Computed values

Ba2RhBiN (P4/mmm), B substituting for N, 1 in 6 / r2SCAN / unit-cell parameter a: 6.120 angstrom / lattice constant c: 3.800 angstrom / average nearest-neighbor distance at the 2-coordinate dopant site: 1.962 angstrom / atomic volume change ΔΩ/Ω_0: 1.080 %
Ba₃Au₄ intermetallic (No. 148), gold-site copper (site 1 of 3), 1-in-16 replacement / r2SCAN / unit-cell parameter a: 15.10 angstrom / lattice constant c: 6.508 angstrom / average nearest-neighbor distance at the 8-coordinate dopant site: 3.160 angstrom / atomic volume change ΔΩ/Ω_0: -0.300 %